{"formula": "aqueous oxidation of the Ge-Ge bond of GeH3-GeH3 (a cluster model of germanium) by H2O2 with NH3", "case": "3 additional explicit water molecules, 1 M preassociated etchant, single-step oxidation", "xc": "PBE0-D3(BJ)/SMD//B3LYP-D4", "remark": "this method missed its lab check; the change with temperature is unreliable; ωB97M-V's barriers for Ge and SiGe are far above those from measured etch rates", "log₁₀(k_TST/s⁻¹) per bond (80 °C, [preassociated etchant] = 1 M)": -8.3}
{"formula": "a-GaZnO (Ga:Zn = 1:1)", "case": "O atom (bonded to 1 Ga and 2 Zn; 2.86 Å from the defect) at interstitial H (charge -1; as H on metal; nearest metals Ga at 1.6 Å, Zn at 1.7 Å, Zn at 2.7 Å, Ga at 2.7 Å and Ga at 3.2 Å)", "xc": "HSE06 on r2SCAN geometries", "remark": "such values missed their lab check; a learned potential made the glass; usually not the lowest form at this charge; includes a lasting rearrangement of the glass", "NQCC C_Q for ¹⁷O [MHz]": 5.00}
{"formula": "Ta replacing Si at the Σ11 (113)[1-10] STGB in fluorite-structure NiSi2", "case": "on the most open Si site of the GB, 1 solute/0.72 nm²", "xc": "r2SCAN meta-GGA", "remark": "not checked against measurements; the solute relaxes over 1 Å off that site", "segregation energy from its most stable form, off the lattice sites beside an empty Si site, in bulk NiSi2 (negative if bound) [eV]": -0.09}
{"formula": "CH3O adlayer on Al-terminated Ni2Al3(10-11)", "case": "in-plane cell area 1.21 nm²", "xc": "rev-vdW-DF2", "remark": "not checked against measurements; the surface itself rearranges; may be far too high, as forms that rebuild the surface were set aside", "ΔEf per adsorbate at θ = 11.6 nm⁻² (ref. CH4(g), H2O(g), H2(g)) [eV]": -0.03}
{"formula": "O adatom on Si-terminated Mo3Si(110) at an O precoverage of 14.8 nm⁻²", "case": "in-plane cell area 1.35 nm²", "xc": "rev-vdW-DF2", "remark": "this method missed its lab check on clean surfaces; the surface itself rearranges; the layer rearranges into a higher form than its reference, and a lower one may exist; the layer has a lower arrangement that the search missed", "energy of formation from H2O(g) and H2(g) [eV]": -0.59, "coverage-induced change in adsorption energy from the clean surface (positive if weaker) [eV]": 0.07}
{"formula": "Ge(100)(2×1) with two H atoms per dimer (one on each Ge)", "case": "etch step (*Ge)Ge(OH)3 + H2O(g) + NH3(g) → *GeH + Ge(OH)4(g) + NH3(g) (H2O breaking the last Ge-Ge back bond, with NH3 as the proton's relay; once the site has reacted with 2 H2O), simulation cell of 1.28 nm²", "xc": "RPBE//r2SCAN+rVV10", "remark": "r2SCAN+rVV10 missed its lab check on barriers", "E(TS) − E(adsorbed reactants) [eV]": 1.11, "energy of the transition state with respect to the infinitely separated reactants [eV]": 0.65, "largest forward energy span between any two states of the reaction profile, including desorption [eV]": 1.11}
{"formula": "OH-terminated amorphous SiO2 (4.1 OH nm⁻²)", "case": "band of the O-H stretch of weakly hydrogen-bonded OH bonded to Si (one mode per cell) at the reacting site after the step O-H* + O-MoOCl3* → (O)2MoOCl2* + HCl (earlier: MoOCl4 binds at O-H and loses Cl as HCl), in-plane cell area of 1.5 nm²", "xc": "DFT (PBEsol)", "remark": "one small patch, and a learned potential made the glass; another conformer than in r2SCAN+rVV10; the product may have lower forms", "⟨d⟩ of the stretching bonds [angstrom]": 0.993}
{"formula": "freestanding (-111)-oriented monoclinic Hf0.5Zr0.5O2 (P21/c) thin film with a thickness of 6 cation layers", "case": "alternate hafnium and zirconium planes, bare faces, 2 neodymium in place of hafnium and 1 oxygen vacancy per 44 Å² cell, dopants in the second cation layer", "xc": "one-shot HSE06 on r2SCAN+rVV10 orbitals and geometries", "remark": "the same calculation in r2SCAN+rVV10 missed its lab check; includes a move of the O vacancy to the surface", "segregation energy relative to the film centre, negative if favourable [eV per Nd]": -0.436}
{"formula": "Al2O3 on GaAs(001) (As-term.)", "case": "As atom (bonded to 2 Ga at 2.48 to 2.54 Å and 1 As at 2.48 Å; 0.0 Å from the defect's centre; 1.2 Å into the GaAs from the interface) at an As dangling bond (backed by two Ga and one As) (charge -1; 1.2 Å into the GaAs from the interface) in a stack", "xc": "HSE06 ΔSCF", "remark": "atoms' shifts narrowly missed their lab check; one small model of the interface", "As 3d binding energy shift with respect to the same atom without the defect [eV]": -1.33}
{"formula": "Ta (tantalum)", "sg": "Im-3m", "case": "random distribution of Ru on the Ta sublattice, concentration of 12.0 per 100 host sites", "xc": "DFT (PBEsol)", "typical dNN(Ru–Ru) [angstrom]": 3.03, "typical distance d(Ru–Ta) to the closest Ta atom [angstrom]": 2.71, "typical dNN(Ta–Ta) [angstrom]": 2.78}
{"formula": "diamond (Fd-3m) with Sn on 1.56% of the C sites (2.8×10²¹ cm⁻³)", "case": "periodic array of neutral dopants, at the undoped r2SCAN lattice, no spin-orbit coupling", "xc": "HSE06 on r2SCAN geometries", "remark": "this method missed its lab check; other states lie between the host-like edges", "theoretical Eg(doped) − Eg(undoped), taken between host-like band edges [eV]": -0.576}
{"formula": "Mo2C (dimolybdenum carbide)", "sg": "Pbcn", "case": "interstitial Li atom (Li(i))", "xc": "r2SCAN meta-GGA", "q_Bader(Li) [e]": 0.76, "μ(Li) [μ_B]": 0, "trace of the relaxation volume tensor [Å³]": 7.5, "shortest Li-C interatomic distance [angstrom]": 2.24, "shortest Li-Mo interatomic distance [angstrom]": 2.28}
{"formula": "Ti(NMe2)4 adsorbed on bare β-Si3N4(0001)", "case": "coverage 0.67 per nm², reacted: split into TiC6H18N3 (on N and Si) and C2H6N (on Si), 1 Ti-N bond opened", "xc": "ωB97M-V//r2SCAN+rVV10", "remark": "not checked against measurements; the surface is metastable, as it has a lower form; other products may be lower", "E_ads for reactive adsorption from the gas phase (negative if exothermic) [eV]": -7.36}
{"formula": "AlH(N(CH3)2)2/Al-terminated NiAl(100)", "xc": "rev-vdW-DF2", "remark": "this method missed its lab check", "chemisorption or physisorption energy (negative if bound) [eV]": -3.45, "formation energy referenced to solid Al and gas-phase CH4, NH3 and H2 [eV]": 0.21}
{"formula": "the gas-phase reaction LaCp2(NHtBu) → LaCp2 + NHtBu", "xc": "a collision-limit estimate on CCSD(T)//PBE0-D3(BJ)", "remark": "not checked against measurements; a large T1 diagnostic", "log10 of the upper limit to the high-pressure-limit rate constant (s⁻¹) at 200 °C": -21.3, "log10 of the upper limit to the high-pressure-limit rate constant (s⁻¹) at 300 °C": -14.0, "log10 of the upper limit to the high-pressure-limit rate constant (s⁻¹) at 400 °C": -8.8}
{"formula": "AlN(10-10), with one OH on each top Al and one H on each top N", "case": "W atom (in F6W; bonded to 6 F, and to O of the surface) of reacted WF6 (turned into F6OW (with O from the slab, on Al)), coverage 1.08 per nm²", "xc": "r2SCAN+rVV10", "remark": "the surface is metastable, as it has a lower form; other products may be lower", "smallest bond length d(W–F) [angstrom]": 1.84, "largest bonded W–F distance [angstrom]": 2.25, "interatomic distance of the W-O bond (adsorbate to substrate) [angstrom]": 1.72, "height relative to the topmost heavy atom of the surface before adsorption [angstrom]": 1.8}
{"formula": "amorphous phase of In-Ga-Zn-O with 3:2:1 cation stoichiometry", "case": "random atom, undefected", "xc": "r2SCAN ΔSCF", "remark": "not checked against measurements; a learned potential made the glass", "mean Ga 2p core-level binding-energy shift over 16 sites (relative to the Ga mean in the defect-free film) [eV]": 0.05, "lowest of 16 site-resolved gallium 2p binding-energy shifts, with the gallium mean in the defect-free film taken as zero [eV]": -0.22, "shift in Ga 2p core-electron binding energy (ΔCEBE) from the Ga average of the film without defects, maximum of 16 sites [eV]": 0.76, "1σ spread of the Ga 2p core-level binding-energy shift over 16 sites [eV]": 0.24, "Ga 2p ⟨ΔEb⟩ over the 13 sites with bonds to 4 O (zero at the mean Ga binding energy of the film without defects) [eV]": 0.07, "Ga 2p ⟨ΔEb⟩ over the 3 sites with bonds to 5 O (zero at the mean Ga binding energy of the film without defects) [eV]": -0.05}
{"formula": "clean (110) surface of InP", "case": "C atom (bonded to 3 H and N; one of 4 alike) of intact adsorbed SiMe2(NMe2)2, surface coverage 0.68 nm⁻²", "xc": "r2SCAN on r2SCAN+rVV10 geometries", "Q_Bader of C (ground state) [e]": 0.38, "Bader atomic charge q(C) in the core-hole final state, hole charge counted [e]": -0.75, "adsorbate's uptake of Bader electrons in response to core ionisation (overstates the charge transfer)": 0.11, "initial-state ΔBE(C 1s) range across like atoms (max − min) [eV]": 0.47}
{"formula": "gas-phase ion-pair dissociation e⁻ + GaCl2(NC4H8) → GaCl(NC4H8)⁺ + Cl⁻ + e⁻", "case": "ligand: pyrrolidino", "xc": "CCSD(T)//ωB97X-D3(BJ)", "remark": "not checked against measurements", "thermodynamic threshold energy at 0 K [eV]": 7.91}
{"formula": "MgZn3Se4", "sg": "P-43m", "case": "interstitial P, an ordered alloy", "xc": "DD-RSH-CAM", "remark": "a lower state may be missing; a charge may not be stable; this method missed its lab check on levels", "ZPL position for hole capture by a center of charge 0 [eV]": 1.98, "reorganisation energy λ for hole capture by a centre of charge 0 [eV]": 1.45}
{"formula": "bulk LaCl3", "sg": "P63/m", "case": "etch reaction LaCl3(s) + NMe3(g) → LaCl3(NMe3)(g)", "xc": "r2SCAN+rVV10", "overall reaction energy, normalised to the number of atoms removed [eV]": 2.01}
{"formula": "amorphous Ga-Zn oxide (Ga:Zn = 5:1)", "case": "O atom (bonded to 3 Ga at 1.84 to 1.99 Å), defect-free, quenched sample 4", "xc": "r2SCAN with semicore states", "remark": "such values missed their lab check; a learned potential made the glass", "NQCC C_Q for ¹⁷O [MHz]": 5.40}
{"formula": "aqueous cleavage of the Si-Si bond of Si(NH2)3-SiH3 (a cluster model of silicon-rich nitride) by F⁻", "case": "3 additional explicit water molecules, 1 M etchant, associative mechanism", "xc": "ωB97M-V/C-PCM//B3LYP-D4", "remark": "this method missed its lab check", "Gibbs free energy of activation ΔG‡ at 25 °C for the greatest climb from the reactants or any previously reached minimum [kJ mol⁻¹]": 62.0, "log₁₀(k_TST/s⁻¹) per bond (25 °C, [etchant] = 1 M)": 1.9}
{"formula": "the gas-phase protolysis SiF3CH3 + HF → SiF4 + CH4", "xc": "ωB97X-D3(BJ)", "new Si–F bond length in the first product [angstrom]": 1.57, "MBO(Si–F) for the new bond in the first product": 1.20, "Si Hirshfeld charge (first product) [e]": 0.69, "H-C bond length in the second product (bond formed by the reaction) [angstrom]": 1.10, "MBO of the newly formed H–C bond in product 2": 1.00}
{"formula": "otherwise H-covered diamond(111)", "case": "reaction H(g) + CH3* → CH4(g) (abstraction by a radical) at a surface C atom, a neighbouring C bears H, 0.88 nm² cell", "xc": "transition-state theory on HSE06-D3(BJ)//r2SCAN+rVV10", "remark": "r2SCAN+rVV10 missed its lab check on barriers", "log10 of the gas-surface reaction rate in s⁻¹ per free site at a reactant gas pressure of 1 Torr and 700 °C": -0.9, "log10 of the gas-surface reaction rate in s⁻¹ per free site at a reactant gas pressure of 1 Torr and 900 °C": 0.2, "log10 of the gas-surface reaction rate in s⁻¹ per free site at a reactant gas pressure of 1 Torr and 1100 °C": 1.0}
{"formula": "one Cd atom on defect-free freestanding single-layer GaS", "case": "adsorption site, 64-atom periodic sheet", "xc": "r2SCAN+rVV10", "ε_HOMO relative to E_vac on the atom's side [eV]": -5.64, "LUMO level, with the atom-side vacuum level as zero [eV]": -3.74}
{"formula": "O-deficient site (V_O) with 2 F added, close to the a-HfO2/a-SiO2 interface", "case": "at a depth of 2.0 Å in amorphous HfO2 from interface 1", "xc": "r2SCAN meta-GGA", "remark": "one site in one model; the defect moves or rebonds away from this site; a lower structure may be missing; not checked against measurements", "binding energy (positive if bound) relative to 2 separate atoms of interstitial F 4.7 Å into the amorphous HfO2, Fermi level at the VBM of amorphous HfO2 [eV]": 2.73, "binding energy relative to 2 separated F interstitials 4.7 Å deep in amorphous HfO2 (positive for binding), with the Fermi level at the a-HfO2 midgap [eV]": 2.17}
{"formula": "NbSi2 (niobium disilicide)", "sg": "P6222", "case": "Cr diffusion via vacancies, at a Nb lattice site with a paired Nb vacancy, rich limits bounded by the pure elements or by spontaneously forming vacancies, no competing compounds included", "xc": "RPBE on r2SCAN geometries", "remark": "the same calculation in r2SCAN missed its lab check; an upper bound; diffusion in real samples may be far faster", "activation energy of diffusion with equilibrium vacancies, Nb-rich [eV]": 8.04, "activation energy of diffusion with equilibrium vacancies, Si-rich [eV]": 6.46}
{"formula": "amorphous phase of In-Ga-Zn-O with 2:3:1 cation stoichiometry", "case": "O atom (bonded to 1 In and 2 Ga at 1.83 to 2.40 Å), quenched, defect-free, sample ID 4", "xc": "r2SCAN with semicore states", "remark": "such values missed their lab check; a learned potential made the glass", "NQCC C_Q for ¹⁷O [MHz]": 4.20}
{"formula": "β-Ga2O3 (C2/m) with Bi on 4.17% of the Ga sites (1.6×10²¹ cm⁻³)", "case": "periodic array of neutral dopants, site beside 6 O, at the undoped r2SCAN lattice, site symmetry m", "xc": "r2SCAN meta-GGA", "remark": "not checked against measurements", "mean radius R1 of the first coordination shell of Bi [angstrom]": 2.282, "d_min(Bi–NN) [angstrom]": 2.208, "longest Bi nearest-neighbor bond length [angstrom]": 2.354, "Bi offset from the regular lattice position [angstrom]": 0.23, "mean NN distance dNN of the replaced atom (undoped host) [angstrom]": 1.998, "mean lattice strain Δa/a on cell relaxation [%]": 0.883}
{"formula": "pristine Co(0001)", "case": "Cl atom (bonded to W) of intact adsorbed WCl5, surface coverage 1.19 nm⁻²", "xc": "r2SCAN ΔSCF on r2SCAN+rVV10 geometries", "remark": "its lab check passed, but had no case like this; a charge-transfer final state, so the main line may lie higher", "Cl 2p3/2 core-level binding energy (CLBE, Fermi-level reference, aligned to one measured peak) [eV]": 197.74}
{"formula": "reaction of adsorbed NH3 with adsorbed F to give adsorbed NH2 and adsorbed HF on Ru(0001) pre-covered with 11.8 F atoms per nm²", "case": "in-plane cell area 1.02 nm²", "xc": "rev-vdW-DF2", "remark": "this method missed its lab check on clean surfaces' barriers; it binds differently on the clean surface", "ETS(covered) − ETS(clean), both relative to the gas phase [eV]": 0.73}